At the DFT (PBEsol) level, Cu<sub>2</sub>MoNi (P4mm, #99) (remark: without LO-TO splitting) shows a maximum zone-center phonon frequency (no LO-TO splitting) of 276 cm⁻¹.